Calculated properties

At the PBEsol level, ScInC3N6 (Cm) (remark: doubtful) shows a hole effective mass mh* harmonically averaged over directions of 1.393 m_e. According to WC, BaGe2O6Zn (No. 148) (remark: doubtful) has a hole effective mass mh* harmonically averaged over directions of 1.838 m_e.